First-principles data

Pt8Cu3Ag intermetallic (P-4m2, no. 115) / GGA-PBEsol (remark: doubtful: the cell and its end members may not have kept one structure) / ΔH_mix relative to Pt2Ag (Fd-3m) and Pt2Cu (Fd-3m): -0.081 meV per atom